Calculated properties

According to DFT-r2SCAN, L21 AlVNi$_{2}$ has a nickel 3d density of states at the Fermi energy per eV per nickel atom of 0.65, a vanadium 3d density of states at the Fermi energy per eV per vanadium atom of 1.41 and an aluminum 3p density of states at the Fermi energy per eV per aluminum atom of 0.21.

According to DFT-r2SCAN, Al$_{2}$Sr$_{2}$Ge$_{2}$P in C2/m has a strontium 4d density of states at the Fermi energy per eV per strontium atom of 0.21, an aluminum 3p density of states at the Fermi energy per eV per aluminum atom of 0.12, a germanium 4s density of states at the Fermi energy per eV per germanium atom of 0.040, a germanium 4p density of states at the Fermi energy per eV per germanium atom of 0.63 and a phosphorus 3p density of states at the Fermi energy per eV per phosphorus atom of 0.36.